Computed values

Crystal & Space group & Case & Method & Remark & Result \\
\hline
baddeleyite-type hafnium oxide & - & S$_{\mathrm{O}}$–In$_{\mathrm{Hf}}$ center & HSE06 & a level of In_Hf–S_O may be missing & complex binding energy (energy cost of separating the pair) for (In$_{\mathrm{Hf}}$-S$_{\mathrm{O}}$) (q = +3) formed from In$_{\mathrm{Hf}}$ (q = -1) + S$_{\mathrm{O}}$ (q = +4) 1.74 eV; complex binding energy (energy cost of separating the pair) for (In$_{\mathrm{Hf}}$-S$_{\mathrm{O}}$) (q = +1) formed from In$_{\mathrm{Hf}}$ (q = -1) + S$_{\mathrm{O}}$ (q = +2) 1.01 eV; complex binding energy (energy cost of separating the pair) for (In$_{\mathrm{Hf}}$-S$_{\mathrm{O}}$) (q = -1) formed from In$_{\mathrm{Hf}}$ (q = -1) + S$_{\mathrm{O}}$ (q = 0) 0.69 eV \\
2H-tungsten diselenide & - & V$_{\mathrm{W}}$–Ta$_{\mathrm{W}}$ center & HSE06 & - & complex binding energy (energy cost of separating the pair) for (Ta$_{\mathrm{W}}$-V$_{\mathrm{W}}$) (q = 0) formed from Ta$_{\mathrm{W}}$ (q = -1) + V$_{\mathrm{W}}$ (q = 0) + h⁺ 0.66 eV; complex binding energy (energy cost of separating the pair) for (Ta$_{\mathrm{W}}$-V$_{\mathrm{W}}$) (q = -1) formed from Ta$_{\mathrm{W}}$ (q = -1) + V$_{\mathrm{W}}$ (q = 0) 0.33 eV; complex binding energy (energy cost of separating the pair) for (Ta$_{\mathrm{W}}$-V$_{\mathrm{W}}$) (q = -2) formed from Ta$_{\mathrm{W}}$ (q = -1) + V$_{\mathrm{W}}$ (q = -1) -0.08 eV \\
argutite (germanium dioxide) & - & F$_{\mathrm{O}}$–As$_{\mathrm{Ge}}$ center & HSE06 & - & complex binding energy (energy cost of separating the pair) for (As$_{\mathrm{Ge}}$-F$_{\mathrm{O}}$) (q = +2) formed from As$_{\mathrm{Ge}}$ (q = +1) + F$_{\mathrm{O}}$ (q = +1) -0.55 eV; complex binding energy (energy cost of separating the pair) for (As$_{\mathrm{Ge}}$-F$_{\mathrm{O}}$) (q = 0) formed from As$_{\mathrm{Ge}}$ (q = -1) + F$_{\mathrm{O}}$ (q = +1) 1.25 eV \\
aluminum nitride & - & Y$_{\mathrm{Al}}$–Ti$_{\mathrm{Al}}$ center & PBE0 & - & complex binding energy (energy cost of separating the pair) for (Ti$_{\mathrm{Al}}$-Y$_{\mathrm{Al}}$) (q = +1) formed from Ti$_{\mathrm{Al}}$ (q = +1) + Y$_{\mathrm{Al}}$ (q = 0) 0.12 eV; complex binding energy (energy cost of separating the pair) for (Ti$_{\mathrm{Al}}$-Y$_{\mathrm{Al}}$) (q = 0) formed from Ti$_{\mathrm{Al}}$ (q = 0) + Y$_{\mathrm{Al}}$ (q = 0) 0.14 eV; complex binding energy (energy cost of separating the pair) for (Ti$_{\mathrm{Al}}$-Y$_{\mathrm{Al}}$) (q = -1) formed from Ti$_{\mathrm{Al}}$ (q = -1) + Y$_{\mathrm{Al}}$ (q = 0) 0.22 eV \\
cubic yttrium oxide & - & N$_{\mathrm{O}}$–N$_{\mathrm{O}}$ center & PBE0 & N_O–N_O(+4) may not be converged; the host may rearrange around N_O–N_O(+4) & complex binding energy (energy cost of separating the pair) for (N$_{\mathrm{O}}$-N$_{\mathrm{O}}$) (q = +4) formed from N$_{\mathrm{O}}$ (q = +2) + N$_{\mathrm{O}}$ (q = +2) 2.92 eV \\
bixbyite indium oxide & - & Mo$_{\mathrm{In}}$–Mg$_{\mathrm{In}}$ center & PBE0 & - & complex binding energy (energy cost of separating the pair) for (Mg$_{\mathrm{In}}$-Mo$_{\mathrm{In}}$) (q = +2) formed from Mg$_{\mathrm{In}}$ (q = -1) + Mo$_{\mathrm{In}}$ (q = +3) 1.22 eV; complex binding energy (energy cost of separating the pair) for (Mg$_{\mathrm{In}}$-Mo$_{\mathrm{In}}$) (q = +1) formed from Mg$_{\mathrm{In}}$ (q = -1) + Mo$_{\mathrm{In}}$ (q = +2) 0.86 eV \\
cubic scandium oxide & Ia$\bar{3}$, #206 & Mg$_{\mathrm{Sc}}$–Mg$_{\mathrm{Sc}}$ center & HSE06 & the host may rearrange around Mg_Sc–Mg_Sc(+2); the host may rearrange around Mg_Sc(+1) & complex binding energy (energy cost of separating the pair) for (Mg$_{\mathrm{Sc}}$-Mg$_{\mathrm{Sc}}$) (q = +2) formed from Mg$_{\mathrm{Sc}}$ (q = +1) + Mg$_{\mathrm{Sc}}$ (q = +1) 0.89 eV \\
β-silicon nitride & - & P$_{\mathrm{Si}}$–C$_{\mathrm{Si}}$ center & PBE0 & - & complex binding energy (energy cost of separating the pair) for (C$_{\mathrm{Si}}$-P$_{\mathrm{Si}}$) (q = +1) formed from C$_{\mathrm{Si}}$ (q = 0) + P$_{\mathrm{Si}}$ (q = +1) 0.35 eV; complex binding energy (energy cost of separating the pair) for (C$_{\mathrm{Si}}$-P$_{\mathrm{Si}}$) (q = 0) formed from C$_{\mathrm{Si}}$ (q = -1) + P$_{\mathrm{Si}}$ (q = +1) 1.60 eV; complex binding energy (energy cost of separating the pair) for (C$_{\mathrm{Si}}$-P$_{\mathrm{Si}}$) (q = -1) formed from C$_{\mathrm{Si}}$ (q = 0) + P$_{\mathrm{Si}}$ (q = -1) 1.50 eV; complex binding energy (energy cost of separating the pair) for (C$_{\mathrm{Si}}$-P$_{\mathrm{Si}}$) (q = -3) formed from C$_{\mathrm{Si}}$ (q = -2) + P$_{\mathrm{Si}}$ (q = -1) 0.86 eV \\
zinc-blende GaAs & F-43m & B on Ga's site next to a vacancy of Ga & HSE06 & B_Ga–v_Ga can rearrange into a lower defect; v_Ga can rearrange into a lower defect & complex binding energy (energy cost of separating the pair) for (B$_{\mathrm{Ga}}$-V$_{\mathrm{Ga}}$) (q = 0) formed from B$_{\mathrm{Ga}}$ (q = 0) + V$_{\mathrm{Ga}}$ (q = 0) 0.09 eV; complex binding energy (energy cost of separating the pair) for (B$_{\mathrm{Ga}}$-V$_{\mathrm{Ga}}$) (q = -1) formed from B$_{\mathrm{Ga}}$ (q = 0) + V$_{\mathrm{Ga}}$ (q = -1) 0.09 eV; complex binding energy (energy cost of separating the pair) for (B$_{\mathrm{Ga}}$-V$_{\mathrm{Ga}}$) (q = -2) formed from B$_{\mathrm{Ga}}$ (q = 0) + V$_{\mathrm{Ga}}$ (q = -2) 0.09 eV; complex binding energy (energy cost of separating the pair) for (B$_{\mathrm{Ga}}$-V$_{\mathrm{Ga}}$) (q = -3) formed from B$_{\mathrm{Ga}}$ (q = 0) + V$_{\mathrm{Ga}}$ (q = -3) 0.02 eV \\
IGZO & P2/m, #10 & F$_{\mathrm{i}}$–F$_{\mathrm{O}}$ center, chemically ordered alloy & PBE0 & F_i(+1) can rearrange into a lower defect; F_i can rearrange into a lower defect & complex binding energy (energy cost of separating the pair) for (F$_{\mathrm{O}}$-F$_{\mathrm{i}}$) (q = +2) formed from F$_{\mathrm{O}}$ (q = +1) + F$_{\mathrm{i}}$ (q = +1) 0.12 eV \\
ordered Hf$_{0.5}$Zr$_{0.5}$O$_{2}$ & Pc, #7 & W$_{\mathrm{Hf}}$–Sr$_{\mathrm{Hf}}$ center, chemically ordered alloy & HSE06 & some electrons of Sr_Hf–W_Hf(-6) may be the host's own; Sr_Hf–W_Hf(-6) may not be converged; some electrons of W_Hf(-4) may be the host's own & complex binding energy (energy cost of separating the pair) for (Sr$_{\mathrm{Hf}}$-W$_{\mathrm{Hf}}$) (q = -6) formed from Sr$_{\mathrm{Hf}}$ (q = -2) + W$_{\mathrm{Hf}}$ (q = -4) -0.58 eV \\
cadmium telluride & - & V$_{\mathrm{Cd}}$–P$_{\mathrm{Te}}$ center & HSE06 & P_Te–v_Cd can rearrange into a lower defect & complex binding energy (energy cost of separating the pair) for (P$_{\mathrm{Te}}$-V$_{\mathrm{Cd}}$) (q = -2) formed from P$_{\mathrm{Te}}$ (q = -1) + V$_{\mathrm{Cd}}$ (q = -1) 0.01 eV \\